Computed values

Hf3ZrC2N2 (R3m) was studied in HLE17, where its electronic DOS in a window of about ±0.2 eV centered on the Fermi energy equals 0.249 states/eV per atom.
NiSrH<sub>6</sub> (R-3m) was studied in BEEF-vdW (remark: doubtful: it includes the strain energy of another functional's geometry), where its E<sub>f</sub> equals -0.16 eV atom⁻¹.
Bi<sub>2</sub>MgBa<sub>2</sub>(100) surface (Cmc2<sub>1</sub>) (7.5 Å thick) was studied in PET-MAD-S 1.6 (machine-learned potential), where its surface energy γ equals 0.68 J m⁻².
A sheet of MnTi<sub>2</sub>Te<sub>6</sub> (C2/m) (1 ML) was studied in rVV10, where its work function φ equals 4.89 eV.
A neutral vacant Se site (site 1 of 3) in W<sub>3</sub>NbS<sub>2</sub>Se<sub>6</sub> (Imm2) (24-atom simulation cell, with respect to the elemental phases) was studied in rVV10, where its E<sub>form</sub> equals 2.56 eV.
Within WC, Heusler AlNi<sub>2</sub>Hf(110) surface (6.4 Å thick) is found to have an electronic DOS in a window of about ±0.2 eV centered on the Fermi energy of 0.534 states/eV per atom.
Within GGA-PBEsol, Nb5S4 (I4/m) is found to have an E<sub>f</sub> of -1.02 eV atom⁻¹.
Within r²SCAN+SOC, InZrTe(100) surface (I4/mmm) (6.0 Å thick) (remark: doubtful: it includes the strain energy of another functional's geometry) is found to have a surface energy γ of 1.03 J m⁻².
Within r²SCAN+SOC, Mo on the Ta site (site 2 of 3) in Ta<sub>5</sub>TiC<sub>3</sub> (R3) (substituted fraction x = 1/20) is found to have an energy of substitution of 0.72 eV.
Within optB88-vdW, a neutral vacant O site (site 1 of 2) in RhIrLa<sub>2</sub>P<sub>2</sub>O<sub>2</sub> (P-4m2) (32-atom simulation cell, with respect to the elemental phases) (remark: doubtful: it includes the strain energy of another functional's geometry) is found to have an E<sub>form</sub> of 5.72 eV.
O on the Br site in a sheet of ScBr<sub>3</sub> (substituted fraction x = 1/24) was studied in r²SCAN, where its work function φ equals 7.64 eV.
Within r²SCAN, a neutral O self-interstitial in NbBaP<sub>2</sub>O<sub>8</sub> (C2/m) (36-atom simulation cell, with respect to the elemental phases) is found to have an E<sub>form</sub> of -3.15 eV.